Computed values

At the r2SCAN+D3(BJ) level, hexabromodisilane (C2/m) (+1.12% shear deformation between [100] and [010]) shows a mean NN distance of 2.202 angstrom, a shortest Si–neighbor distance in the first coordination shell of 2.202 angstrom and a longest Si–neighbour distance in the first coordination sphere of 2.326 angstrom.
At the PBE level, CdMnTe₂ (Cmmm) (-1% (100) biaxial strain) shows an average volume per atom of 26.1 A^3/atom.
According to PET-OMat-S (machine-learned potential), GaAl₂Sb₂As (P3m1) has a G_VRH of 29.64 GPa, a modulus of elasticity (Hill average) of 74.35 GPa, an elastic stiffness c11 of 93.24 GPa, an elastic stiffness c12 of 31.27 GPa, an elastic stiffness c13 of 24.69 GPa and an elastic stiffness c33 of 106.5 GPa.
At the PBE level, HfMo₃N₄ (P3̄m1) (-4.5% (0001) biaxial strain) shows an average volume per atom of 9.8 A^3/atom.